First-principles data

compound	space group	case	functional	hole mass (harmonic mean over directions) [m_e]	energy relative to the unstrained cell [meV/atom]	uniaxial stress, positive in tension [GPa]
Al4SbAs3	P-43m	+3% uniaxial strain along [001]	GGA-PBE	0.181	4.824	2.129